Computed values

monoclinic CuSnO2 [C2/m, no. 12]; HISS; calculated band gap: 2.53 eV